crystal  symmetry  theory  bulk modulus [GPa]
Sr2SCl2  R-3m  rVV10  24